Calculated properties

hexagonal Ru (ruthenium) (P6_3/mmc, #194), single Ru vacancy at the (0001) growth fault (I1) by r2SCAN (remark: not checked against measurements; the reference site may not be converged) → segregation energy (on the site nearest the fault plane, negative if bound) -0.145 eV, segregation energy (on the lowest site near the fault, negative if bound) -0.164 eV
hexagonal SiC (silicon carbide) (P6_3mc, #186), substitutional Tl on the Si site at the (4,4) quadruple Shockley stacking fault on the (0001) plane, 4H polytype, Zhdanov numbers counted towards the Si face, charge -1 by HSE06 on r2SCAN geometries (VASP) (remark: not checked against measurements; uncertain by about 0.01 eV from the potential step across the fault) → segregation energy (on the site nearest the fault plane, negative if bound, from the bulk's hexagonal site, from the side of the polar fault on which the guest's energy is lower) 0.119 eV
cubic Nb (niobium) (Im-3m, #229), Ru solute atom at an Nb lattice site, coherent TB on (112),, after sliding sideways from the ideal structure by r2SCAN (remark: not checked against measurements) → segregation energy (on the site nearest the fault plane, negative if bound) 0.208 eV, segregation energy (on the lowest site near the fault, negative if bound) 0.095 eV
cubic Si (silicon) (Fd-3m, #227), Ga_Si at the (111) intrinsic stacking fault, charge -1 by PBEsol on rescaled r2SCAN geometries (VASP) (remark: not checked against measurements; may be wrong, to judge by measurements) → segregation energy (on the site nearest the fault plane, negative if bound) -0.032 eV
cubic RhAl (rhodium aluminide) (Pm-3m, #221), magnesium on a rhodium site at an antiphase domain boundary lying on (110), with a shift of 1/2[1-11], after sliding sideways from the ideal structure by RPBE on r2SCAN geometries (remark: not checked against measurements) → segregation energy (on the site nearest the fault plane, negative if bound) -1.105 eV
ZnO (P63mc), Al on Zn's site at the prismatic stacking fault on (11-20), with a shift of 1/2[1-101], charge +1 by PBEsol on r2SCAN geometries (remark: not checked against measurements) → segregation energy (on the site nearest the fault plane, negative if bound) 0.058 eV, segregation energy (on the lowest site near the fault, negative if bound) -0.103 eV
substitutional As at the Ta site 3.3 Å below the Si-terminated TaSi2(10-12) surface by RPBE on rescaled rev-vdW-DF2 geometries (remark: the same calculation in rev-vdW-DF2 missed its lab check on pure metals; metastable, as a structure with a displaced host atom lies lower; reference state: metastable, as a structure with a displaced host atom lies lower) → segregation energy (from the like site 4.2 Å deep, negative if this site is favored) -0.28 eV
cubic IrAl (Pm-3m, #221), ruthenium on an aluminum site at an antiphase domain boundary lying on (110), with a shift of 1/2[1-11], after sliding sideways from the ideal structure by PBEsol on r2SCAN geometries (remark: not checked against measurements; the guest's magnetic state differs between sites; this method finds another magnetic state) → segregation energy (on the site nearest the fault plane, negative if bound) -0.605 eV
hexagonal Hf (hafnium) (P6_3/mmc, #194), Li_Hf at the (0001) I2 stacking fault by r2SCAN (remark: not checked against measurements) → segregation energy (on the site nearest the fault plane, negative if bound) -0.092 eV
CdSe (P63mc), interstitial H at the I2 stacking fault on (0001), charge +1 by HSE06 on r2SCAN geometries (remark: not checked against measurements) → segregation energy (on the lowest site in the fault, negative if bound, from the side of the polar fault on which the guest's energy is lower) 0.001 eV, segregation energy (on the lowest site near the fault, negative if bound, from the side of the polar fault on which the guest's energy is lower) -0.013 eV
cubic NiAl (nickel monoaluminide) (Pm-3m, #221), chromium on a nickel site at an antiphase domain boundary lying on (112), with a shift of 1/2[11-1] by r2SCAN (remark: not checked against measurements) → segregation energy (on the site nearest the fault plane, negative if bound) -0.473 eV
cubic Al (aluminum) (Fm-3m, #225), Sn_Al at the (111) intrinsic stacking fault by r2SCAN (VASP) (remark: not checked against measurements) → segregation energy (on the site nearest the fault plane, negative if bound) -0.075 eV
GaN (P63mc), interstitial H at the prismatic stacking fault on (11-20), with a shift of 1/2[1-101], charge +1 by HSE06 on r2SCAN geometries (remark: not checked against measurements) → segregation energy (on the lowest site in the fault, negative if bound) -1.063 eV
cubic Rh (rhodium metal) (Fm-3m, #225), Hf substituting for Rh at the unstable stacking fault for 1/6[11-2] slip on (111) by PBEsol on r2SCAN geometries (remark: not checked against measurements) → segregation energy (on the site nearest the fault plane, negative if bound) -0.128 eV, segregation energy (on the lowest site near the fault, negative if bound) -0.138 eV
cubic RuAl (ruthenium aluminide) (Pm-3m, #221), hafnium on an aluminum site at an antiphase domain boundary lying on (110), with a shift of 1/2[1-11], after sliding sideways from the ideal structure by RPBE on r2SCAN geometries (remark: not checked against measurements) → segregation energy (on the site nearest the fault plane, negative if bound) -0.020 eV
Mo (Im-3m), Re on Mo's site at the top of the slip by 1/2[1-11] on (110) by PBEsol on r2SCAN geometries (remark: not checked against measurements) → segregation energy (on the site nearest the fault plane, negative if bound) -0.125 eV
cubic Ir (iridium) (Fm-3m, #225), Co substituting for Ir at the unstable stacking fault for 1/6[11-2] slip on (111) by r2SCAN (remark: not checked against measurements) → segregation energy (on the site nearest the fault plane, negative if bound) -0.018 eV, segregation energy (on the lowest site near the fault, negative if bound) -0.048 eV, change in the fault energy per 1% of sites (estimated for a dilute random solution) -1.7 mJ/m²
cubic Ag (silver) (Fm-3m, #225), Ir substituting for Ag at the unstable stacking fault for 1/6[11-2] slip on (111) by r2SCAN (remark: not checked against measurements) → segregation energy (on the site nearest the fault plane, negative if bound) 0.077 eV, segregation energy (on the lowest site near the fault, negative if bound) 0.000 eV, change in the fault energy per 1% of sites (estimated for a dilute random solution) 3.3 mJ/m²
Ta (Im-3m), Au on Ta's site at the coherent twin boundary on (112), after sliding sideways from the ideal structure by RPBE on r2SCAN geometries (remark: not checked against measurements) → segregation energy (on the site nearest the fault plane, negative if bound) 0.018 eV
cubic Al3Sc (scandium trialuminide) (Pm-3m, #221), Sc-site Si at the (111) superlattice intrinsic stacking fault, with a shift of 1/3[-1-12] by r2SCAN (remark: not checked against measurements) → segregation energy (on the site nearest the fault plane, negative if bound) -0.418 eV, change in the fault energy per 1% of sites (estimated for a dilute random solution) -7.4 mJ/m²
substitutional Ag on one Si site 2.7 Å below the Si-terminated IrSi(011) surface, axes b < a < c by rev-vdW-DF2 (remark: this method missed its lab check on pure metals; reference state: a whole plane shifted sideways, so it may depend on the slab's size) → segregation energy (from the like site 4.5 Å deep, negative if this site is favored) 0.05 eV
orthorhombic TiSi2 (titanium disilicide) (Fddd, #70), substitutional Ni on the Ti site at a stacking fault on the (001) plane, with a shift of 1/4[110], axes b < a < c by r2SCAN (remark: not checked against measurements) → segregation energy (on the site nearest the fault plane, negative if bound) -0.137 eV, segregation energy (on the lowest site near the fault, negative if bound) -0.167 eV
Ni substituting for one Pt atom at a depth of 2.3 Å in Pt(111) by RPBE on rescaled rev-vdW-DF2 geometries (remark: the same calculation in rev-vdW-DF2 missed its lab check on pure metals; magnetic, but relaxed without spin; reference state: magnetic, but relaxed without spin) → segregation energy (from the like site 4.6 Å deep, negative if this site is favored) -0.03 eV
cubic InSb (indium antimonide) (F-43m, #216), Bi_Sb at the (111) intrinsic stacking fault, charge 0 by HSE06 on r2SCAN geometries (VASP) (remark: not checked against measurements) → segregation energy (on the site nearest the fault plane, negative if bound) -0.003 eV, segregation energy (on the lowest site near the fault, negative if bound) -0.006 eV
Ta_Ni in the outermost plane of δ-Ni2Si(100) (Ni termination), axes b < a < c by r2SCAN+rVV10 on rescaled rev-vdW-DF2 geometries (remark: the same calculation in rev-vdW-DF2 missed its lab check on pure metals; run without spin, though it may be magnetic; reference state: run without spin, though it may be magnetic) → segregation energy (from the like site 4.4 Å deep, negative if this site is favored) 0.32 eV
cubic Cu (copper) (Fm-3m, #225), Pt substituting for Cu at the unstable stacking fault for 1/6[11-2] slip on (111) by PBEsol on r2SCAN geometries (remark: not checked against measurements) → segregation energy (on the site nearest the fault plane, negative if bound) -0.026 eV
cubic AlP (aluminum phosphide) (F-43m, #216), As_P at the (111) intrinsic stacking fault, charge 0 by r2SCAN (VASP) (remark: not checked against measurements) → segregation energy (on the site nearest the fault plane, negative if bound) -0.006 eV
N substituting for one Si atom at a depth of 3.0 Å in Co/Si-terminated CoSi(100), N relaxes off the site by r2SCAN+rVV10 on rescaled rev-vdW-DF2 geometries (remark: the same calculation in rev-vdW-DF2 missed its lab check on pure metals; the slab may have a lower magnetic state; run without spin, though it may be magnetic) → segregation energy (from the like site 4.4 Å deep, negative if this site is favored) -0.46 eV
N in place of one Ti atom 0.2 Å below the TiN(100) surface, N relaxes off the site by BEEF-vdW on rescaled rev-vdW-DF2 geometries (remark: the same calculation in rev-vdW-DF2 missed its lab check on pure metals; metastable, as the impurity lies over 1 eV lower away from the site; reference state: run without spin, though it may be magnetic) → segregation energy (from the like site 4.2 Å deep, negative if this site is favored) -0.83 eV
Ge (Fd-3m), Ga on Ge's site at the coherent twin boundary on (111), charge -1 by PBEsol on rescaled r2SCAN geometries (VASP) (remark: not checked against measurements) → segregation energy (on the site nearest the fault plane, negative if bound) 0.017 eV, segregation energy (on the lowest site near the fault, negative if bound) 0.000 eV
hexagonal Re (rhenium) (P6_3/mmc, #194), Ga_Re at the (0001) I2 stacking fault by RPBE on r2SCAN geometries (remark: not checked against measurements; the reference site may not be converged) → segregation energy (on the site nearest the fault plane, negative if bound) 0.126 eV, segregation energy (on the lowest site near the fault, negative if bound) -0.017 eV
cubic Au (gold) (Fm-3m, #225), Rh solute atom at an Au lattice site, coherent TB on (111), by PBEsol on r2SCAN geometries (remark: not checked against measurements) → segregation energy (on the site nearest the fault plane, negative if bound) 0.071 eV, segregation energy (on the lowest site near the fault, negative if bound) 0.044 eV